First-principles data

Crystal & System & Functional & Remark & d$_{min}$(Co-C) at the Co solute [Å] & d$_{min}$(Co-Si) at the Co solute [Å] & d$_{min}$(Co-Cu) at the Co solute [Å] & net Bader charge of the Co solute [e] & Atomic magnetic moment of the Co solute, Hirshfeld partitioning [Bohr magnetons] & Voronoi volume of the Co solute [Å³] \\
\hline
Co at the Cu(111)‖3C-SiC(111) coincidence interface, SiC being Si-terminated & most stable site, solute coverage 1 atom per 0.72 nm², 13:9 coincidence cell, 13.9° rotation, SiC strained -1.4% and -1.4% & r²SCAN & an idealized interface, with no sites tried inside the SiC & 2.37 & 2.41 & 2.51 & 0.14 & 1.57 & 12.3 \\